Calculated properties

DFT (r2SCAN) gives half-Heusler ScPdBi an elastic shear modulus of 41.3 GPa, a Young modulus of 108 GPa, a Poisson ratio (ν) of 0.31, a calculated density of 8.84 g/cm3, an incompressibility K of 96.5 GPa and a universal elastic anisotropy (AU) of 0.16. DFT (r2SCAN) predicts that Hf3TiSb2As2 (P3m1) has a DOS at the Fermi level (SOC included) of 0.28 per eV per atom. r2SCAN+rVV10 predicts that SnAsN (P21/c) has a mean atoms-in-molecules (AIM) charge on Sn of 0.70 e, a mean atoms-in-molecules (AIM) charge on As of -0.67 e and a mean atoms-in-molecules (AIM) charge on N of -0.02 e. r2SCAN+U predicts that CsCe2Br6 (P-31m) has a NN Ce–Br separation of 3.01 Å and a NN Cs–Br separation of 3.66 Å.